Relaxed structures from a DFT study of an N vacancy near the interface of Si2N2O on Si(001)

They can include metastable forms and reference structures, such as a clean host or a free molecule. Learned potentials proposed many of the starting structures, and made any amorphous part.

A periodic cell (H8N49O25Si161, net moment 1 μB), relaxed in r2SCAN:
243
Lattice="11.5491 0 0 0 11.5491 0 -0.0578 0.2343 28.0609" pbc="T T T"
N 11.344 0.232 0.125
O 7.334 7.454 0.095
N 3.502 3.348 0.35
Si 9.491 3.885 0.718
Si 6.553 11.48 0.665
Si 5.865 7.653 0.847
Si 1.393 0.331 0.879
Si 5.105 3.701 0.922
Si 1.34 7.773 0.923
Si 9.719 0.092 0.96
Si 10.464 7.8 0.992
Si 2.073 4.021 1.144
Si 1.893 9.813 2.038
Si 5.814 1.809 2.096
Si 9.613 5.858 2.065
Si 5.96 9.654 2.093
Si 9.528 2.047 2.243
Si 5.566 5.724 2.164
Si 9.755 9.677 2.242
Si 1.671 2.081 2.405
Si 1.905 5.982 2.364
Si 7.629 5.825 3.423
Si 3.896 9.765 3.372
Si 3.806 1.923 3.48
Si 7.622 1.99 3.581
Si 11.457 5.781 3.594
Si 7.785 9.63 3.563
Si 0.086 9.754 3.614
Si 11.359 2.042 3.735
Si 3.815 5.933 3.683
Si 7.69 0.04 4.911
Si 3.822 0.052 4.884
Si 3.824 3.888 4.868
Si 7.659 3.949 4.881
Si 7.676 7.711 4.904
Si 11.524 7.771 4.918
Si 3.861 7.903 4.911
Si 11.504 0.081 5.014
Si 11.466 3.951 5.043
Si 5.736 3.949 6.246
Si 1.919 0.084 6.296
Si 5.75 0.074 6.257
Si 9.569 0.06 6.336
Si 1.916 3.909 6.271
Si 9.529 3.949 6.33
Si 1.917 7.797 6.27
Si 5.763 7.814 6.296
Si 9.594 7.763 6.296
Si 5.752 2.023 7.609
Si 1.925 5.842 7.613
Si 5.728 5.856 7.634
Si 1.91 2.012 7.652
Si 9.57 2.012 7.665
Si 9.576 5.854 7.685
Si 1.89 9.711 7.654
Si 5.752 9.735 7.661
Si 9.566 9.688 7.681
Si 3.837 2.042 8.994
Si 7.647 2.026 9.018
Si 11.518 2.022 9
Si -0.003 5.823 8.988
Si 3.812 5.835 9.013
Si 7.641 5.851 9.029
Si 3.821 9.731 9.02
Si 11.519 9.71 9.021
Si 7.649 9.737 9.053
Si -0.01 7.746 10.333
Si 3.813 7.772 10.334
Si 3.826 0.144 10.365
Si 7.651 0.135 10.41
Si 11.521 0.114 10.368
Si -0.017 3.922 10.406
Si 3.806 3.924 10.421
Si 7.652 3.924 10.421
Si 7.634 7.784 10.364
Si 9.603 0.131 11.732
Si 1.904 0.193 11.724
Si 5.707 7.745 11.71
Si 1.906 7.785 11.701
Si 9.599 7.757 11.652
Si 5.717 0.153 11.769
Si 1.884 3.925 11.818
Si 5.722 3.905 11.796
Si 9.601 3.918 11.772
Si 5.676 9.702 12.983
Si 9.609 9.688 12.965
Si 1.892 9.774 12.959
Si 5.736 5.839 13.123
Si 1.914 5.897 13.122
Si 9.563 5.886 13.073
Si 9.643 2.007 13.186
Si 1.88 2.024 13.266
Si 5.711 2.033 13.257
Si 7.64 9.57 14.212
Si 3.759 9.734 14.348
Si -0.008 9.863 14.296
Si 11.488 6.025 14.401
Si 7.718 1.962 14.542
Si 3.842 5.835 14.525
Si 7.663 5.797 14.487
Si 3.782 2.023 14.719
Si 11.508 2.071 14.701
Si 7.625 11.391 15.608
Si 3.77 7.846 15.731
Si 7.577 7.778 15.737
Si -0.028 8.034 15.683
Si 7.81 3.907 15.925
Si 0.004 4.218 15.854
Si 3.785 11.483 15.922
Si 11.421 11.533 15.963
Si 3.814 4.036 16.1
Si 9.537 8.256 16.902
Si 5.818 10.719 16.926
Si 1.852 7.906 17.095
Si 5.637 8.211 17.074
Si 9.336 11.136 17.167
Si 5.893 3.688 17.261
Si 9.74 4.437 17.321
Si 1.811 4.69 17.311
Si 1.818 11.157 17.267
O 9.228 1.042 17.98
N 1.883 9.508 18.031
N 1.708 6.346 18.051
N 9.08 9.61 18.081
N 6.08 2.215 18.328
H 10.071 3.388 18.314
Si 9.757 6.603 18.435
O 1.502 3.556 18.493
O 5.305 7.3 18.45
N 1.932 0.678 18.666
N 6.303 4.717 18.668
Si 6.128 0.51 18.765
N 8.242 7.148 19.085
Si 1.746 2.264 19.408
Si 5.5 6.018 19.441
Si 8.835 1.472 19.475
Si 8.271 8.841 19.481
Si 6.651 3.297 19.555
N 11.027 7.103 19.612
Si 3.321 0.432 19.74
Si 1.11 6.594 19.68
Si 1.58 9.495 19.701
N 4.797 11.202 19.689
N 7.49 0.484 19.897
H 7.93 6.662 19.92
N 3.395 2.121 19.961
N 8.253 3.022 20.019
N 4.099 5.197 20.038
O 6.789 9.387 19.962
O 0.043 9.729 20.138
O 10.149 1.154 20.378
N 2.092 7.995 20.368
Si 4.128 3.486 20.69
Si 10.813 8.4 20.733
O 2.361 10.752 20.674
N 1.316 5.362 20.808
Si 5.518 10.021 20.812
N 0.847 2.489 20.925
O 5.715 3.183 20.897
O 6.25 6.532 20.853
N 9.189 8.729 20.956
Si 2.976 5.525 21.279
N 4.683 8.644 21.521
Si 7.54 0.314 21.606
Si 10.904 1.98 21.551
Si 8.496 3.225 21.732
O 10.115 3.395 21.85
Si 1.325 3.924 21.79
N 3.041 3.923 21.891
Si 3.024 8.195 21.851
N 6.075 11.138 22.025
Si 5.874 7.468 22.148
H 7.781 4.398 22.212
O -0.046 8.146 22.182
N 8.756 10.922 22.306
Si 2.251 10.995 22.442
O 3.663 0.19 22.5
N 8.126 1.72 22.518
Si 8.666 9.248 22.495
N 3.008 6.644 22.56
N 7.135 8.484 22.783
N 2.428 9.383 22.948
N 10.92 1.152 23.082
Si 5.125 0.35 23.191
Si 9.216 0.618 23.395
N 5.204 2.055 23.381
H 6.107 2.507 23.436
N 0.801 4.202 23.453
N 5.354 6.382 23.477
Si 11.067 8.003 23.737
H 6.761 8.846 23.661
Si 0.991 0.957 23.824
N 2.3 2.092 23.95
O 7.926 6.038 23.853
N 10.512 6.43 23.911
N 9.725 9.07 23.914
Si 3.753 5.997 24.02
Si 3.944 2.648 24.33
Si 11.311 5.055 24.439
N 3.492 4.333 24.451
Si 6.511 5.947 24.615
Si 2.081 9.342 24.627
Si 1.905 3.629 24.666
Si 9.189 5.889 24.811
N 0.844 8.152 24.831
N 5.292 11.359 24.789
H 1.551 10.658 24.869
N 8.536 11.504 24.88
N 9.86 4.305 25.004
H 5.11 10.41 25.085
O 6.535 4.441 25.214
Si 9.232 9.988 25.289
O 0.603 0.74 25.403
N 3.198 6.81 25.429
O 3.343 9.343 25.701
O 6.435 7.097 25.769
N 0.651 5.513 25.886
Si 1.496 6.957 25.902
N 4.167 2.11 25.99
Si 5.414 0.959 26.067
N 6.873 1.917 26.096
O 8.111 9.156 26.128
N 9.805 1.703 26.249
O 8.908 6.637 26.229
O 10.48 10.47 26.223
Si 8.269 0.945 26.338
N 1.637 3.218 26.326
Si 9.757 3.391 26.439
Si 11.014 0.472 26.499
Si 6.872 3.583 26.587
Si 7.705 7.67 26.61
Si 3.508 8.001 26.651
Si 2.957 2.441 27.156
Si 0.79 4.387 27.263
N 8.366 3.832 27.351
N 1.962 7.693 27.395
O 5.467 11.624 27.435
O 5.786 4.203 27.568
H 10.01 8.18 27.636
N 10.782 3.935 27.685
O 4.711 8.118 27.684
O 2.431 1.008 27.776
N 8.158 0.275 27.973

A periodic cell (H8N49O25Si161, net moment 1 μB), relaxed in r2SCAN:
243
Lattice="11.5491 0 0 0 11.5491 0 -0.0578 0.2343 28.0609" pbc="T T T"
N 11.323 0.237 0.146
O 7.344 7.469 0.105
N 3.491 3.338 0.342
Si 9.469 3.9 0.708
Si 6.525 11.476 0.654
Si 1.381 0.327 0.881
Si 5.095 3.695 0.912
Si 5.885 7.626 0.883
Si 1.344 7.757 0.918
Si 9.696 0.097 0.978
Si 10.465 7.8 0.991
Si 2.068 4.019 1.144
Si 1.891 9.805 2.03
Si 5.803 1.803 2.087
Si 9.612 5.859 2.068
Si 5.954 9.648 2.093
Si 9.521 2.059 2.241
Si 5.583 5.698 2.183
Si 9.749 9.673 2.244
Si 1.667 2.078 2.404
Si 1.913 5.975 2.369
Si 7.639 5.812 3.44
Si 3.892 9.758 3.37
Si 3.803 1.92 3.478
Si 7.615 1.985 3.576
Si 11.462 5.774 3.593
Si 7.78 9.624 3.563
Si 0.086 9.748 3.61
Si 11.355 2.04 3.733
Si 3.823 5.926 3.688
Si 3.827 0.046 4.881
Si 3.829 3.881 4.87
Si 7.666 3.935 4.889
Si 7.679 7.706 4.908
Si 11.529 7.766 4.915
Si 3.867 7.898 4.911
Si 7.694 11.585 4.907
Si 11.509 0.076 5.009
Si 11.472 3.945 5.044
Si 5.742 3.94 6.249
Si 1.925 0.077 6.293
Si 5.756 0.066 6.255
Si 1.924 3.899 6.27
Si 9.537 3.936 6.333
Si 1.923 7.789 6.267
Si 5.768 7.807 6.298
Si 9.601 7.755 6.294
Si 9.576 11.601 6.332
Si 5.764 2.013 7.61
Si 1.938 5.834 7.609
Si 5.739 5.848 7.635
Si 1.902 9.704 7.65
Si 1.923 2.002 7.651
Si 9.583 1.999 7.666
Si 9.586 5.846 7.683
Si 5.763 9.728 7.661
Si 9.577 9.68 7.678
Si -0.017 2.009 8.998
Si 3.85 2.031 8.994
Si 7.661 2.014 9.018
Si 0.011 5.812 8.981
Si 3.824 5.825 9.013
Si 7.653 5.841 9.028
Si -0.017 9.7 9.016
Si 3.833 9.722 9.019
Si 7.662 9.726 9.053
Si 0.01 7.735 10.325
Si 3.83 7.763 10.334
Si -0.01 0.102 10.365
Si 3.843 0.134 10.366
Si 7.668 0.123 10.41
Si 0.002 3.912 10.399
Si 3.823 3.913 10.418
Si 7.671 3.913 10.419
Si 7.652 7.773 10.365
Si 9.623 7.739 11.645
Si 9.624 0.117 11.73
Si 1.921 0.18 11.723
Si 5.725 7.734 11.711
Si 1.922 7.773 11.698
Si 5.736 0.14 11.771
Si 1.902 3.912 11.814
Si 5.741 3.892 11.791
Si 9.624 3.906 11.767
Si 5.699 9.689 12.988
Si 9.638 9.668 12.954
Si 1.914 9.761 12.958
Si 5.76 5.824 13.12
Si 1.934 5.884 13.117
Si 9.594 5.87 13.071
Si 9.671 1.995 13.181
Si 1.9 2.012 13.263
Si 5.733 2.022 13.255
Si 7.675 9.551 14.204
Si 0.015 9.845 14.294
Si 11.516 6.005 14.408
Si 3.778 9.719 14.351
Si 7.748 1.957 14.533
Si 3.862 5.819 14.514
Si 7.692 5.782 14.48
Si 3.801 2.007 14.713
Si -0.017 2.06 14.704
Si 7.676 11.382 15.584
Si 3.8 7.822 15.726
Si 7.614 7.759 15.732
Si 0.007 8.017 15.682
Si 7.843 3.899 15.922
Si 0.025 4.2 15.87
Si 3.811 11.472 15.924
Si 11.448 11.518 15.96
Si 3.824 4.022 16.087
Si 9.575 8.236 16.899
Si 5.866 10.695 16.88
Si 1.888 7.876 17.095
Si 5.672 8.187 17.064
Si 5.906 3.679 17.223
Si 9.37 11.134 17.166
Si 9.765 4.433 17.344
Si 1.832 4.652 17.334
Si 1.838 11.122 17.269
O 9.24 1.009 18.023
N 1.943 9.476 18.032
N 1.725 6.321 18.055
N 9.129 9.603 18.063
N 6.068 2.2 18.285
H 10.09 3.373 18.326
O 5.335 7.28 18.445
O 1.546 3.498 18.506
Si 9.801 6.612 18.463
N 6.309 4.696 18.638
Si 6.16 0.496 18.706
N 1.915 0.617 18.701
N 8.295 7.164 19.117
Si 5.514 5.987 19.427
Si 8.82 1.448 19.511
Si 1.722 2.214 19.457
Si 6.64 3.271 19.518
Si 8.334 8.861 19.474
N 11.068 7.16 19.623
N 4.838 11.169 19.571
Si 3.367 0.396 19.666
Si 1.131 6.599 19.681
Si 1.683 9.477 19.712
N 7.45 0.488 19.91
H 7.953 6.681 19.942
O 6.84 9.38 19.93
N 3.381 2.057 20.008
N 8.235 3.012 19.995
N 4.113 5.159 20.025
O 0.162 9.777 20.15
O 10.105 1.141 20.45
N 2.138 7.966 20.376
Si 4.123 3.444 20.69
Si 10.885 8.474 20.742
Si 5.527 9.974 20.718
O 2.618 10.673 20.685
N 1.319 5.353 20.787
O 6.293 6.469 20.835
N 0.785 2.506 20.936
O 5.712 3.143 20.869
N 9.263 8.841 20.944
Si 2.982 5.49 21.253
N 4.732 8.571 21.413
Si 7.404 0.35 21.628
Si 10.836 2.031 21.59
Si 8.418 3.258 21.711
O 10.034 3.45 21.831
Si 1.308 3.928 21.782
Si 3.095 8.13 21.846
N 3.023 3.895 21.871
N 5.917 11.127 21.97
H 7.704 4.45 22.145
Si 5.918 7.436 22.108
O 0.005 8.21 22.201
Si 2.743 10.902 22.431
N 8.621 10.978 22.351
N 7.988 1.774 22.522
N 3.03 6.59 22.541
Si 8.674 9.299 22.48
N 7.164 8.473 22.736
O 1.321 11.552 22.767
N 2.675 9.308 23.009
Si 4.857 0.203 23.147
H 5.87 2.323 23.142
N 10.761 1.312 23.178
N 4.941 1.925 23.239
Si 9.094 0.694 23.418
N 0.784 4.258 23.428
N 5.372 6.385 23.46
H 6.787 8.812 23.623
Si 11.091 8.079 23.75
Si 0.825 1.09 23.879
O 7.931 6.064 23.861
N 10.516 6.507 23.938
N 9.732 9.141 23.902
N 2.182 2.144 23.967
Si 3.771 5.982 24.006
Si 3.836 2.615 24.303
N 3.481 4.325 24.438
Si 11.297 5.103 24.413
Si 6.513 5.953 24.612
Si 1.865 3.708 24.689
Si 2.19 9.358 24.66
Si 9.192 5.939 24.821
N 0.886 8.213 24.833
N 5.214 11.328 24.767
H 1.774 10.704 24.918
N 8.479 11.541 24.907
N 9.857 4.35 24.997
H 5.074 10.388 25.117
O 6.525 4.444 25.197
Si 9.188 10.024 25.285
O 0.561 0.684 25.425
N 3.211 6.801 25.412
N 0.69 5.507 25.842
O 6.42 7.088 25.78
O 3.417 9.308 25.782
Si 1.512 6.974 25.876
Si 5.381 0.947 26.035
N 4.124 2.089 25.954
N 6.833 1.924 26.09
O 8.065 9.164 26.096
O 8.902 6.665 26.244
N 9.781 1.727 26.273
N 1.613 3.225 26.338
O 10.405 10.484 26.266
Si 8.238 0.973 26.361
Si 9.742 3.422 26.425
Si 10.969 0.473 26.528
Si 6.847 3.592 26.571
Si 7.685 7.685 26.613
Si 3.534 7.942 26.68
Si 2.936 2.434 27.145
N 8.344 3.848 27.336
Si 0.78 4.408 27.266
N 1.971 7.649 27.397
O 5.456 11.616 27.409
O 5.762 4.213 27.553
H 10.009 8.185 27.637
N 10.761 3.984 27.67
O 4.71 8.023 27.74
O 2.411 1.003 27.771
N 8.133 0.292 27.989

A periodic cell (H8N49O25Si161, net moment 1 μB), relaxed in r2SCAN:
243
Lattice="11.5491 0 0 0 11.5491 0 -0.0578 0.2343 28.0609" pbc="T T T"
O 7.343 7.517 0.089
N 11.348 0.241 0.167
N 3.53 3.359 0.373
Si 6.56 11.545 0.741
Si 9.536 3.931 0.753
Si 5.864 7.709 0.809
Si 1.399 0.369 0.89
Si 5.122 3.737 0.946
Si 1.411 7.832 0.862
Si 9.725 0.114 0.989
Si 10.514 7.829 0.965
Si 2.107 4.048 1.163
Si 1.922 9.842 2.038
Si 9.651 5.903 2.076
Si 5.973 9.674 2.11
Si 5.848 1.861 2.153
Si 5.575 5.776 2.155
Si 9.78 9.682 2.241
Si 9.552 2.074 2.267
Si 1.948 6.031 2.337
Si 1.697 2.107 2.422
Si 7.649 5.845 3.418
Si 3.911 9.769 3.384
Si 3.827 1.93 3.5
Si 7.659 2.01 3.62
Si 11.503 5.8 3.583
Si 7.807 9.619 3.564
Si 0.112 9.754 3.61
Si 3.835 5.953 3.684
Si 11.385 2.049 3.751
Si 3.838 0.049 4.888
Si 3.844 3.901 4.865
Si 7.686 3.97 4.89
Si 7.696 7.709 4.911
Si 0.003 7.773 4.917
Si 3.877 7.907 4.922
Si 7.713 11.579 4.908
Si 11.526 0.074 5.01
Si 11.497 3.966 5.037
Si 5.755 3.941 6.243
Si 5.767 11.595 6.248
Si 1.936 0.06 6.295
Si 1.94 3.897 6.269
Si 9.559 3.947 6.325
Si 9.618 7.742 6.294
Si 1.936 7.78 6.278
Si 5.781 7.796 6.299
Si 9.592 11.583 6.328
Si 1.927 1.988 7.639
Si 5.764 1.995 7.585
Si 9.589 1.989 7.641
Si 1.946 5.82 7.619
Si 5.744 5.835 7.641
Si 9.599 5.835 7.693
Si 1.905 9.688 7.66
Si 5.769 9.712 7.663
Si 9.585 9.664 7.681
Si -0.017 1.977 8.979
Si 3.853 1.997 8.976
Si 7.659 1.971 8.978
Si 0.017 5.781 8.99
Si 3.83 5.799 9.019
Si 7.66 5.811 9.029
Si -0.016 9.668 9.021
Si 3.836 9.691 9.021
Si 7.664 9.696 9.049
Si 0.004 7.701 10.33
Si 3.827 7.733 10.341
Si 3.838 0.103 10.358
Si 7.663 0.095 10.391
Si 7.655 3.848 10.378
Si -0.008 3.862 10.388
Si 3.821 3.868 10.403
Si 7.651 7.743 10.361
Si -0.02 11.62 10.354
Si 1.911 0.126 11.714
Si 9.591 3.815 11.728
Si 1.914 7.725 11.703
Si 5.728 7.689 11.71
Si 9.614 7.704 11.65
Si 9.611 11.618 11.717
Si 1.896 3.843 11.797
Si 5.741 3.823 11.77
Si 5.732 11.644 11.758
Si 9.522 5.776 12.995
Si 5.708 9.648 12.978
Si 9.631 9.64 12.968
Si 1.897 9.713 12.961
Si 1.911 5.809 13.091
Si 5.748 5.751 13.086
Si 9.652 1.924 13.183
Si 1.883 1.945 13.259
Si 5.722 1.961 13.254
Si 7.667 9.534 14.223
Si 11.432 5.851 14.293
Si 3.783 9.637 14.32
Si 0.007 9.802 14.318
Si 7.73 1.894 14.537
Si 3.855 5.702 14.466
Si 7.662 5.729 14.455
Si 3.783 1.919 14.705
Si 11.516 1.963 14.701
Si 11.421 7.844 15.51
Si 3.776 7.704 15.646
Si 7.68 11.343 15.646
Si 7.567 7.712 15.711
Si -0.033 4.109 15.834
Si 7.806 3.851 15.902
Si 3.862 11.368 15.914
Si 11.512 11.465 16.043
Si 3.783 3.925 16.079
Si 1.752 7.614 16.833
Si 9.527 8.177 16.873
Si 5.617 8.134 17.034
Si 5.866 10.638 16.957
Si 5.875 3.61 17.209
Si 1.962 10.812 17.249
Si 9.398 11.109 17.216
Si 9.716 4.385 17.327
Si 1.76 4.571 17.31
N 1.653 9.118 17.657
N 1.653 6.222 17.945
N 9.111 9.552 18.042
O 9.277 0.97 18.092
N 6.05 2.135 18.255
H 10.024 3.321 18.31
Si 9.766 6.57 18.446
O 5.317 7.239 18.408
O 1.431 3.611 18.59
N 6.272 4.645 18.605
Si 6.096 0.457 18.802
N 2.156 11.06 19.004
N 8.269 7.134 19.118
Si 1.571 9.447 19.329
Si 5.473 5.941 19.384
Si 6.554 3.218 19.507
Si 8.315 8.835 19.481
Si 8.808 1.475 19.552
Si 1.401 2.308 19.563
Si 1.15 6.61 19.592
N 11.053 7.102 19.561
N 4.851 11.214 19.777
N 7.457 0.484 19.94
N 3.117 1.984 19.851
N 4.045 5.119 19.899
H 7.923 6.647 19.938
N 8.142 3.022 20.028
O 6.841 9.388 19.96
O 0.127 9.69 20.034
Si 3.274 0.251 20.054
N 2.176 8.024 20.175
O 10.078 1.29 20.538
Si 3.947 3.372 20.529
Si 10.877 8.419 20.686
O 5.52 3.014 20.763
N 1.341 5.462 20.797
O 6.208 6.444 20.807
Si 5.571 10.011 20.835
N 9.266 8.825 20.924
N 0.653 2.719 21.093
Si 3.023 5.511 21.199
N 4.742 8.611 21.445
Si 7.468 0.344 21.656
Si 10.724 2.219 21.714
Si 8.279 3.284 21.747
Si 3.059 8.19 21.699
N 3.005 3.907 21.817
Si 1.29 4.09 21.849
O 9.862 3.607 21.932
Si 5.909 7.444 22.087
O -0.022 8.124 22.138
N 6.031 11.111 22.113
H 7.412 4.383 22.155
Si 2.575 11.032 22.221
N 8.723 11 22.357
N 3.099 6.648 22.456
Si 8.713 9.312 22.468
N 7.986 1.773 22.557
N 7.2 8.461 22.708
N 2.458 9.387 22.727
O 1.157 11.659 22.674
N 10.72 1.483 23.281
H 6.028 2.543 23.315
O 3.65 11.541 23.312
Si 5.224 0.277 23.416
Si 9.128 0.733 23.45
N 5.184 1.997 23.405
N 0.854 4.424 23.512
N 5.404 6.403 23.453
H 6.835 8.759 23.615
Si 11.112 8.07 23.704
Si 0.825 1.16 23.871
O 7.955 6.046 23.856
N 9.774 9.155 23.889
N 2.208 2.201 23.958
Si 3.795 6.018 23.958
N 10.516 6.527 23.982
Si 3.898 2.618 24.295
N 3.555 4.347 24.393
Si 2.18 9.413 24.434
Si 11.34 5.184 24.534
Si 6.536 5.988 24.613
Si 1.948 3.741 24.663
N 0.951 8.204 24.717
Si 9.199 5.937 24.841
H 1.636 10.677 24.815
N 8.558 11.58 24.938
N 5.639 11.363 24.997
N 9.911 4.374 25.069
O 6.577 4.507 25.267
Si 9.255 10.048 25.275
H 5.274 10.466 25.298
O 0.599 0.76 25.438
N 3.235 6.803 25.399
O 3.483 9.34 25.494
O 6.44 7.168 25.742
Si 1.545 7.06 25.862
N 4.141 2.103 25.97
N 0.633 5.663 25.992
O 8.138 9.197 26.104
Si 5.458 1.039 26.162
N 6.901 2.004 26.194
N 1.675 3.349 26.331
O 8.886 6.665 26.261
O 10.476 10.498 26.264
Si 8.276 0.996 26.395
N 9.814 1.751 26.352
Si 11.013 0.495 26.535
Si 9.797 3.443 26.489
Si 3.582 8.07 26.538
Si 6.918 3.667 26.638
Si 7.705 7.728 26.597
Si 2.958 2.488 27.143
Si 0.819 4.485 27.296
N 2.033 7.843 27.327
N 8.41 3.912 27.406
O 5.402 0.239 27.586
O 5.815 4.27 27.612
O 4.746 8.204 27.628
H 10.034 8.194 27.619
N 10.833 3.971 27.74
O 2.392 1.073 27.769
N 8.15 0.302 28.029

A periodic cell (H8N49O25Si161, charge -1), relaxed in r2SCAN:
243
Lattice="11.5491 0 0 0 11.5491 0 -0.0578 0.2343 28.0609" pbc="T T T"
O 7.343 7.502 0.074
N 11.362 0.214 0.172
N 3.543 3.311 0.366
Si 9.545 3.919 0.74
Si 6.59 11.52 0.733
Si 5.872 7.676 0.816
Si 1.413 0.33 0.894
Si 1.367 7.779 0.89
Si 9.732 0.098 0.974
Si 5.127 3.698 0.95
Si 10.482 7.814 0.991
Si 2.113 4.012 1.13
Si 1.911 9.806 2.041
Si 9.636 5.881 2.086
Si 5.975 9.655 2.105
Si 5.858 1.835 2.162
Si 5.573 5.748 2.161
Si 9.551 2.062 2.255
Si 1.927 5.982 2.343
Si 9.768 9.681 2.252
Si 1.697 2.087 2.412
Si 7.638 5.834 3.429
Si 3.905 9.761 3.381
Si 3.822 1.924 3.499
Si 7.664 2.01 3.623
Si 11.485 5.785 3.596
Si 7.796 9.623 3.574
Si 0.102 9.749 3.617
Si 11.381 2.044 3.742
Si 3.822 5.943 3.68
Si 3.822 0.048 4.889
Si 3.829 3.897 4.867
Si 7.673 3.967 4.902
Si 7.681 7.71 4.913
Si 11.535 7.77 4.92
Si 3.859 7.902 4.917
Si 7.7 11.587 4.917
Si 11.511 0.077 5.013
Si 11.475 3.955 5.045
Si 5.736 3.95 6.248
Si 1.918 0.075 6.3
Si 5.749 0.065 6.253
Si 1.921 3.908 6.272
Si 9.541 3.954 6.339
Si 1.918 7.793 6.28
Si 5.761 7.807 6.297
Si 9.6 7.753 6.299
Si 9.577 11.598 6.338
Si 1.903 2.006 7.649
Si 5.74 2.015 7.6
Si 1.92 5.836 7.62
Si 5.717 5.851 7.639
Si 9.563 2.005 7.66
Si 9.574 5.851 7.698
Si 1.88 9.705 7.663
Si 5.742 9.73 7.659
Si 9.562 9.68 7.688
Si 3.826 2.029 8.989
Si 7.631 2.007 9.001
Si 11.507 2.01 8.995
Si -0.01 5.812 8.995
Si 3.802 5.825 9.018
Si 7.629 5.84 9.029
Si 3.81 9.721 9.021
Si 7.633 9.726 9.049
Si 11.508 9.697 9.029
Si 11.519 7.732 10.338
Si 3.792 7.763 10.335
Si 3.806 0.135 10.364
Si 7.624 0.123 10.4
Si 11.499 0.105 10.367
Si 3.788 3.907 10.415
Si 7.623 3.898 10.399
Si 11.51 3.904 10.402
Si 7.606 7.774 10.357
Si 9.565 7.75 11.642
Si 9.571 0.116 11.723
Si 1.881 0.17 11.724
Si 5.682 7.728 11.712
Si 1.885 7.765 11.704
Si 5.693 0.134 11.77
Si 1.863 3.899 11.814
Si 5.702 3.878 11.789
Si 9.561 3.889 11.751
Si 9.494 5.859 13.029
Si 5.646 9.684 12.983
Si 9.574 9.68 12.962
Si 1.862 9.751 12.961
Si 5.699 5.81 13.112
Si 1.888 5.869 13.115
Si 9.595 1.984 13.179
Si 1.85 2 13.264
Si 5.677 2.011 13.26
Si 7.607 9.581 14.216
Si 11.416 5.973 14.323
Si 3.728 9.692 14.344
Si 11.504 9.841 14.292
Si 3.817 5.765 14.522
Si 7.616 5.792 14.476
Si 7.678 1.959 14.55
Si 3.747 1.982 14.716
Si 11.458 2.036 14.674
Si 11.438 7.957 15.601
Si 7.57 11.393 15.628
Si 3.739 7.778 15.705
Si 7.531 7.782 15.725
Si 11.466 4.188 15.789
Si 7.737 3.915 15.928
Si 3.73 11.438 15.914
Si 11.379 11.514 15.964
Si 3.754 3.969 16.123
Si 9.496 8.231 16.89
Si 1.762 7.77 16.98
Si 5.758 10.76 16.969
Si 5.596 8.248 17.063
Si 9.292 11.133 17.176
Si 5.835 3.683 17.302
Si 9.682 4.428 17.295
Si 1.695 4.551 17.282
Si 1.771 11.069 17.265
N 1.765 9.338 17.828
O 9.161 1.006 18.013
N 1.626 6.226 17.965
N 9.064 9.596 18.055
H 9.999 3.345 18.244
N 6.126 2.235 18.327
O 1.239 3.35 18.321
Si 9.754 6.595 18.436
O 5.339 7.371 18.452
N 1.913 0.52 18.712
N 6.261 4.748 18.667
Si 5.981 0.553 18.846
N 8.258 7.158 19.109
Si 1.881 2.203 19.326
Si 8.771 1.458 19.51
N 3.498 2.449 19.507
Si 5.497 6.085 19.452
Si 8.291 8.852 19.5
Si 6.641 3.333 19.575
Si 1.117 6.512 19.629
N 11.043 7.081 19.562
Si 1.771 9.376 19.559
N 4.733 11.111 19.711
Si 3.023 11.276 19.834
N 7.387 0.517 19.947
H 7.941 6.674 19.944
N 8.244 3.039 20.027
N 4.081 5.363 20.04
O 6.824 9.393 20.022
O 0.231 9.663 20.104
N 2.161 7.841 20.279
O 10.108 1.136 20.383
Si 4.084 3.596 20.506
Si 10.903 8.407 20.678
N 1.313 5.31 20.777
O 6.297 6.565 20.848
Si 5.507 10.013 20.843
N 0.902 2.452 20.873
O 5.678 3.285 20.897
N 9.282 8.803 20.921
O 2.652 0.27 21.315
Si 2.957 5.57 21.289
Si 10.96 1.962 21.499
N 4.673 8.635 21.549
Si 7.461 0.341 21.656
Si 8.534 3.233 21.735
Si 1.383 3.866 21.74
O 10.157 3.375 21.821
Si 2.979 8.204 21.818
N 3.097 3.94 21.854
Si 5.884 7.479 22.146
O -0.034 8.035 22.133
N 5.984 11.151 22.086
H 7.856 4.426 22.219
N 8.686 10.937 22.331
N 8.126 1.74 22.521
Si 8.707 9.262 22.465
N 2.972 6.666 22.595
H 5.643 2.472 22.689
Si 2.369 11.138 22.734
N 7.178 8.476 22.763
N 2.281 9.41 22.826
N 10.932 1.161 23.068
Si 9.239 0.644 23.363
N 5.207 1.945 23.433
N 0.835 4.234 23.425
Si 5.234 0.227 23.466
N 5.366 6.392 23.471
H 6.828 8.843 23.649
O 3.713 11.303 23.615
Si 11.101 7.971 23.69
Si 0.979 0.977 23.872
O 7.939 6.047 23.866
N 10.507 6.42 23.924
N 9.795 9.097 23.877
N 2.272 2.14 23.955
Si 3.766 5.984 24.003
Si 3.933 2.606 24.297
N 3.542 4.317 24.44
Si 11.324 5.044 24.414
Si 2.087 9.309 24.547
Si 1.935 3.67 24.647
Si 6.519 5.986 24.617
Si 9.198 5.881 24.826
N 0.895 8.075 24.766
N 8.661 11.555 24.895
N 9.878 4.296 25.028
H 1.468 10.535 24.971
N 5.79 11.334 25.03
O 6.569 4.515 25.289
Si 9.308 10.011 25.262
H 5.344 10.473 25.335
O 0.62 0.764 25.459
N 3.232 6.739 25.468
O 3.401 9.283 25.587
O 6.448 7.173 25.744
N 0.665 5.498 25.88
Si 1.527 6.932 25.876
N 4.184 2.056 25.965
O 8.183 9.177 26.104
Si 5.519 1.024 26.163
N 6.948 1.994 26.191
O 8.909 6.638 26.243
Si 8.309 0.962 26.349
N 1.69 3.233 26.327
O 10.523 10.457 26.266
N 9.839 1.724 26.36
Si 11.035 0.467 26.535
Si 9.798 3.412 26.479
Si 6.934 3.654 26.633
Si 7.73 7.71 26.584
Si 3.53 7.997 26.602
Si 2.989 2.416 27.134
Si 0.837 4.39 27.25
N 8.423 3.908 27.401
N 1.971 7.722 27.364
O 5.422 0.24 27.596
O 5.837 4.231 27.63
H 10.014 8.174 27.641
N 10.838 3.955 27.724
O 4.702 8.151 27.682
O 2.437 1.006 27.792
N 8.171 0.267 28.002
